InGaZnO4 (amorphous), O atom (bonded to 1 Ga and 2 Zn; 3.39 Å from the defect) at interstitial H (charge +1; as a hydroxyl; nearest metals Ga at 2.4 Å, Ga at 2.5 Å, Zn at 2.7 Å, Ga at 3.0 Å and Ga at 3.1 Å) by LAK on r2SCAN geometries (remark: such values missed their lab check; a learned potential made the glass) => ¹⁷O quadrupolar coupling constant C_Q 5.05 MHz
amorphous multicomponent oxide with In, Ga and Zn cations in a mole ratio of 4:2:3, O atom (bonded to 2 In and 1 Ga; 2.64 Å from the defect) at an O vacancy holding two H (charge +2; as one H on metal and a hydroxyl; the missing O was bonded to 4 In; nearest metals In at 2.1 Å, In at 2.3 Å, In at 2.6 Å, In at 2.6 Å and In at 3.3 Å) by DFT (r2SCAN) (remark: such values missed their lab check; a learned potential made the glass) => ¹⁷O quadrupolar coupling constant C_Q 3.86 MHz, η_Q 0.82
amorphous multicomponent oxide with In, Ga and Zn cations in a mole ratio of 1:1:4, O atom (bonded to 1 Ga and 2 Zn at 1.80 to 1.96 Å), defect-free quenched configuration #3 by HSE06 on r2SCAN geometries (remark: such values missed their lab check; a learned potential made the glass) => ¹⁷O quadrupolar coupling constant C_Q 5.27 MHz
amorphous multicomponent oxide with In, Ga and Zn cations in a mole ratio of 2:1:3, O atom (bonded to 1 In and 2 Zn; to 2 In and 2 Zn without the defect; 3.07 Å from the defect) at an O vacancy (charge +2; the missing O was bonded to 2 In and 2 Zn; nearest metals Zn at 2.5 Å, Zn at 2.5 Å, In at 2.5 Å, In at 3.0 Å and Zn at 3.1 Å) by HSE06 on r2SCAN geometries (remark: such values missed their lab check; a learned potential made the glass) => ¹⁷O quadrupolar coupling constant C_Q 4.04 MHz
amorphous In-Ga-Zn oxide (In:Ga:Zn = 2:2:1), O atom (bonded to 1 In and 2 Ga at 1.81 to 2.09 Å), defect-free, quenched sample 5 by DFT (r2SCAN) (remark: such values missed their lab check; a learned potential made the glass) => ¹⁷O quadrupolar coupling constant C_Q 3.72 MHz, η_Q 0.81
In-Ga-O in the amorphous phase (In:Ga at. ratio 1:5), O atom (bonded to 1 In and 2 Ga; to 2 In and 2 Ga without the defect; 3.30 Å from the defect) at interstitial H (charge +1; as a hydroxyl; nearest metals Ga at 2.4 Å, Ga at 2.6 Å, In at 2.7 Å, Ga at 2.9 Å and Ga at 3.6 Å) by HSE06 on r2SCAN geometries (remark: such values missed their lab check; a learned potential made the glass; the sign means little, as η is near 1) => ¹⁷O quadrupolar coupling constant C_Q -3.63 MHz
amorphous multicomponent oxide with In, Ga and Zn cations in a mole ratio of 10:1:1, O atom (bonded to 2 Ga and 1 Zn; 3.29 Å from the defect) at an O vacancy holding two H (charge +2; as one H on metal and a hydroxyl; the missing O was bonded to 2 In, 1 Ga and 1 Zn; nearest metals In at 2.1 Å, Zn at 2.2 Å, In at 2.2 Å, Ga at 2.4 Å and Ga at 3.7 Å) by DFT (r2SCAN) (remark: such values missed their lab check; a learned potential made the glass) => ¹⁷O quadrupolar coupling constant C_Q 4.36 MHz, η_Q 0.25
amorphous In-Ga-Zn oxide (In:Ga:Zn = 2:1:1), O atom (bonded to 1 In, 2 Ga and 1 Zn at 1.88 to 2.56 Å), defect-free, quenched sample 4 by DFT (r2SCAN) (remark: such values missed their lab check; a learned potential made the glass) => ¹⁷O quadrupolar coupling constant C_Q -2.76 MHz, η_Q 0.71
Ga-Zn-O in the amorphous phase (Ga:Zn at. ratio 1:2), O atom (bonded to 1 Ga and 2 Zn; to 1 Ga and 3 Zn without the defect; 3.39 Å from the defect) at an O vacancy holding one H (charge -1; as H on metal; the missing O was bonded to 1 Ga and 3 Zn; nearest metals Zn at 1.5 Å, Zn at 1.6 Å, Zn at 1.8 Å, Zn at 2.0 Å and Zn at 3.3 Å) by LAK on r2SCAN geometries (remark: such values missed their lab check; a learned potential made the glass; metals trap two of the electrons, and in HSE06 such forms are almost never as stable as charge +1) => ¹⁷O quadrupolar coupling constant C_Q 4.60 MHz
amorphous In2O3, O atom (bonded to 4 In; 3.58 Å from the defect) at interstitial H (charge +1; as a hydroxyl; nearest metals In at 2.4 Å, In at 2.4 Å, In at 2.8 Å, In at 2.9 Å and In at 3.3 Å) by LAK on r2SCAN geometries (remark: such values missed their lab check; a learned potential made the glass) => ¹⁷O quadrupolar coupling constant C_Q -1.01 MHz
amorphous multicomponent oxide with In, Ga and Zn cations in a mole ratio of 2:3:1, O atom (bonded to 3 In and 1 Zn; 2.88 Å from the defect) at an O vacancy holding two H (charge 0; as two H on metals; the missing O was bonded to 1 In and 2 Ga; nearest metals Ga at 1.8 Å, In at 2.1 Å, Ga at 2.5 Å, Zn at 3.3 Å and Ga at 3.4 Å) by LAK on r2SCAN geometries (remark: such values missed their lab check; a learned potential made the glass) => ¹⁷O quadrupolar coupling constant C_Q 1.56 MHz
amorphous multicomponent oxide with In, Ga and Zn cations in a mole ratio of 3:1:2, O atom (bonded to 3 In and 1 Zn; 3.92 Å from the defect) at interstitial H (charge +1; as a hydroxyl; nearest metals Zn at 2.3 Å, Zn at 2.5 Å, Zn at 2.5 Å, In at 2.6 Å and In at 2.7 Å) by LAK on r2SCAN geometries (remark: such values missed their lab check; a learned potential made the glass) => ¹⁷O quadrupolar coupling constant C_Q 2.17 MHz
In-Ga-O in the amorphous phase (In:Ga at. ratio 3:1), O atom (bonded to 4 In; 3.78 Å from the defect) at an O vacancy (charge +2; the missing O was bonded to 2 In and 1 Ga; nearest metals In at 2.1 Å, Ga at 2.4 Å, In at 2.8 Å, In at 3.1 Å and In at 3.5 Å) by DFT (r2SCAN) (remark: such values missed their lab check; a learned potential made the glass; includes a lasting rearrangement of the glass) => ¹⁷O quadrupolar coupling constant C_Q -2.98 MHz, η_Q 0.72
amorphous In-Ga-Zn oxide (In:Ga:Zn = 1:1:2), O atom (bonded to 1 In, 1 Ga and 1 Zn at 1.80 to 2.14 Å), defect-free, quenched sample 4 by r2SCAN with semicore states (remark: such values missed their lab check; a learned potential made the glass) => ¹⁷O quadrupolar coupling constant C_Q 5.69 MHz
amorphous In-Zn oxide (In:Zn = 1:3), O atom (bonded to 1 In and 2 Zn; to 1 In and 3 Zn without the defect; 3.03 Å from the defect) at an O vacancy holding one H (charge +1; as H on metal; the missing O was bonded to 1 In and 3 Zn; nearest metals Zn at 1.9 Å, Zn at 1.9 Å, Zn at 2.5 Å, In at 2.7 Å and In at 3.3 Å) by HSE06 on r2SCAN geometries (remark: such values missed their lab check; a learned potential made the glass; the structure isn't a minimum in HSE06) => ¹⁷O quadrupolar coupling constant C_Q -5.29 MHz
In-Zn-O in the amorphous phase (In:Zn at. ratio 1:1), O atom (bonded to 2 In and 2 Zn at 1.91 to 2.20 Å), defect-free quenched configuration #1 by LAK on r2SCAN geometries (remark: such values missed their lab check; a learned potential made the glass) => ¹⁷O quadrupolar coupling constant C_Q -2.16 MHz
amorphous multicomponent oxide with In, Ga and Zn cations in a mole ratio of 1:4:1, O atom (bonded to 2 In and 1 Ga; 2.77 Å from the defect) at interstitial H (charge -1; as H on metal; nearest metals In at 1.9 Å, In at 2.0 Å, Zn at 2.8 Å, In at 2.9 Å and Ga at 3.2 Å) by DFT (r2SCAN) (remark: such values missed their lab check; a learned potential made the glass; usually not the lowest form at this charge) => ¹⁷O quadrupolar coupling constant C_Q 4.25 MHz, η_Q 0.89
amorphous multicomponent oxide with In, Ga and Zn cations in a mole ratio of 1:3:2, O atom (bonded to 2 Ga and 1 Zn; 3.97 Å from the defect) at an O vacancy holding one H (charge -1; as H on metal; the missing O was bonded to 3 Ga and 1 Zn; nearest metals Ga at 2.0 Å, Ga at 2.2 Å, Ga at 2.4 Å, Zn at 2.4 Å and Ga at 3.0 Å) by LAK on r2SCAN geometries (remark: such values missed their lab check; a learned potential made the glass; it may ionize in a larger cell; metals trap two of the electrons, and in HSE06 such forms are almost never as stable as charge +1; includes a lasting rearrangement of the glass) => ¹⁷O quadrupolar coupling constant C_Q 4.83 MHz
amorphous In-Ga oxide (In:Ga = 1:2), O atom (bonded to 3 In and 1 Ga; to 2 In and 1 Ga without the defect; 3.57 Å from the defect) at an O vacancy (charge +2; the missing O was bonded to 1 In and 2 Ga; nearest metals Ga at 1.8 Å, Ga at 2.2 Å, In at 2.7 Å, Ga at 3.5 Å and Ga at 3.5 Å) by LAK on r2SCAN geometries (remark: such values missed their lab check; a learned potential made the glass; includes a lasting rearrangement of the glass; the sign means little, as η is near 1) => ¹⁷O quadrupolar coupling constant C_Q 2.44 MHz